Calculated properties

At the DFT (r2SCAN) level, the Fe_Bi defect in trigonal Y3Bi2S in P-3m1 (1 out of 8) shows a lattice constant a of 4.264 Å, a c-axis length of 10.46 Å, an average bond length at the dopant site (6 nearest neighbors) of 2.750 Å and a per-atom volume change ΔV/V_0 of -1.468 %.
At the DFT (r2SCAN) level, the neutral Cr_Sn defect in tetragonal CrSnO4 in I-4m2 (30-atom supercell, referenced to the pure elements) shows a defect formation energy of -0.88 eV.
At the WC level, monoclinic Ba2SnTe3 (001) in C2/c (d_slab = 13.6 Å) shows a CBM depth below vacuum of 2.05 eV.
At the hybrid DFT (HSE06) level, the Al_In defect (site 4 of 4) in monoclinic ScIn4N5 in Cm (1 out of 12) shows a calculated widest gap in the density of states around E_F of 1.676 eV and a calculated gap between the highest occupied and lowest unoccupied levels of 1.676 eV.
According to DFT-PBEsol, the (11-20) surface of beta-SrCN2 in R-3m (3.9 Å film) has a surface energy of 0.51 J/m².
At the HLE17 level, P substituting for S (site 3 of 3) in Ba2HgS3 in Pnma (8.33% P) shows a net magnetic moment of the simulation cell (spin only) of 1 μ_B and a largest atomic spin magnetic moment of 0.386 μ_B.
At the hybrid DFT (HSE06) level, the (110) surface of Cs2Pt2NiSe4 in Fmmm (8.5 Å film) shows a vacuum work function of 4.26 eV.
According to DFT (r2SCAN), the neutral Cd_Zn defect (site 1 of 3) in monoclinic Cd2Zn3S3Se2 in Cm (30-atom supercell, referenced to the pure elements) has a defect formation energy of 0.13 eV.
According to WC, orthorhombic Pd2Al (100) in Pnma (d_slab = 10.8 Å) has a DOS within ~0.2 eV of E_F of 0.399 states/eV per atom.
According to MS-PBEl, a neutral Hf vacancy (site 2 of 2) in BaHf4S8 in R-3m (26-atom cell, from the pure elements) (remark: doubtful: it includes the strain energy of another functional's geometry) has a defect formation energy of 5.36 eV.
According to DFT (LDA), triclinic Sn3Ge4 in P1 has a DOS within ~0.4 eV of E_F of 0.109 states/eV per atom.
At the HSE12s level, orthorhombic Ga2BN3 (100) in Imm2 (d_slab = 8.8 Å) shows a CBM depth below vacuum of 2.91 eV.
According to DFT (LDA), orthorhombic Hf3ZrO8 in Amm2 has a calculated widest gap in the density of states around E_F of 4.306 eV and a calculated gap between the highest occupied and lowest unoccupied levels of 4.306 eV.
According to r2SCAN+rVV10, the (001) surface of Pd2In in Pnma (4.1 Å film) has a calculated bandgap energy of 0.00 eV.
At the r2SCAN+SOC level, the Al_Si defect in orthorhombic IrPtSi4 in Fddd (1 out of 16) shows a DOS within ~0.4 eV of E_F of 0.234 states/eV per atom.
According to r2SCAN+D3(BJ), the neutral V_O defect (site 2 of 2) in hexagonal CdO in P63mc (in the oxygen-rich limit, using a cell of 32 atoms) has a defect formation energy of 2.71 eV.
According to hybrid DFT (HSE06), the neutral V_O defect in hexagonal Ti5Si3O in P63/mcm (36-atom supercell, referenced to the pure elements) (remark: doubtful: it includes the strain energy of another functional's geometry) has a defect formation energy of 4.68 eV.
According to HSEsol, cubic RuCoGaGe (110) in F-43m (d_slab = 10.4 Å) has a DOS within ~0.2 eV of E_F of 0.327 states/eV per atom.
At the DFT-PBEsol level, tetragonal HfNi2Cu in I4/mmm shows a volume of 12.9 Å³ per atom.
At the DFT (r2SCAN) level, monoclinic Ca2Pd2In3 in C2/m shows a shortest interatomic contact of 2.733 Å.
According to AM05, orthorhombic UWB4 in Cmmm has a DOS within ~0.4 eV of E_F of 0.803 states/eV per atom and a spin polarization near E_F of 8.68 %.
According to DFT (r2SCAN), monoclinic Ti2NiAs (001) in P21/m (d_slab = 13.1 Å) has an avg. NN distance r_NN of 2.420 Å, a geometric slab thickness excluding atomic radii of 11.27 Å and a shortest interatomic contact of 2.342 Å.
According to SCAN0, the Ru_Zn defect (site 2 of 4) in 8H-ZnS in P63mc (1 out of 24) has a net magnetic moment of the simulation cell (spin only) of 2 μ_B and a largest atomic spin magnetic moment of 1.574 μ_B.
According to hybrid DFT (HSE06), rhombohedral BaTiF6 (11-20) in R-3m (d_slab = 7.4 Å) has a calculated min. direct gap of 7.129 eV.
According to optPBE-vdW, the Ga_B defect in tetragonal Mg2BeRh5B2 in P4/mbm (1 out of 8) has a DOS within ~0.4 eV of E_F of 0.376 states/eV per atom.
At the SevenNet-0+D3(BJ) (machine-learned potential) level, monoclinic Rb2HOCl in P21/m shows a ΔE_f of -1.71 eV atom⁻¹.
According to DFT-PBEsol, WMo4Al in P-1 has a DOS within ~0.4 eV of E_F of 0.582 states/eV per atom, a VRH shear modulus G of 114.7 GPa, an aggregate Young's modulus Y (VRH) of 298.0 GPa, a Voigt-Reuss-Hill Poisson ratio ν_VRH of 0.299, a polycrystalline longitudinal elastic wave velocity v_l of 6.088 km/s and a polycrystalline shear wave velocity of 3.259 km/s.
At the PET-MAD-S 1.6 (machine-learned potential) level, Sr4Cu4Si7Ge in Cm shows a Debye temperature derived from elastic moduli of 400.9 K.
At the DFT (r2SCAN) level, the (101) surface of Ag2CdI4 in I-42m (22.7 Å film) shows a CBM depth below vacuum of 3.85 eV.
According to DFT-PBEsol, the Li_Al defect in A15 Nb3Al (6.25% Li doping) has a DOS within ~0.4 eV of E_F of 1.251 states/eV per atom.
At the hybrid DFT (HSE06) level, a neutral La vacancy (17-fold site) in La5Si3O in Fmmm (36-atom cell) shows a DOS within ~0.4 eV of E_F of 0.490 states/eV per atom.
At the DFT (r2SCAN) level, K4AgCl5 in I4 shows a volume of 29.0 Å³ per atom.